Calculated properties

a-SiO$_{2}$ (4.1 Si-CH$_{3}$/nm²), surface C atom (bonded to 3 H; 1.0 Å below the adsorbate-free surface's top heavy atom) beside reacted OH (bonded to the surface, from which CH3 came loose), adsorbate coverage of 0.69 per nm² / r2SCAN+rVV10 (remark: one small patch, and a learned potential made the glass; other products may be lower) / bonded C–H distance: 1.08 Å